First-principles data

Formula, Space group, Method, Result
orthorhombic TlAuS, Imma, r²SCAN+rVV10, net spin moment 0.00 μB/atom
hexagonal Fe3Co3Pt2, P-6m2, r²SCAN, largest local moment 3.08 Bohr magnetons; saturation magnetization 1.75 T; absolute value of the spin polarization at E_F 63 %; energy of the lowest non-ferromagnetic order relative to the ferromagnetic state 45 meV per magnetic atom